Computed values

At the r²SCAN+rVV10 level, the surface formed by adsorbing H atoms on bare bixbyite In2O3(111) at an areal density of 20.3 nm⁻² (1.78 nm² surface cell) (remark: a rebuilt layer, which a real surface needn't reach; electrons probably enter the slab's conduction band, so it's sensitive to the cell and method; from a provisional projection) shows an average O-In back-bond ICOHP before surface modification (bonds that stay intact, surface O that receives 1 added H) of -3.86 eV and a post-modification mean ICOHP of surviving back bonds to In at surface O bonded to 1 added H of -2.92 eV.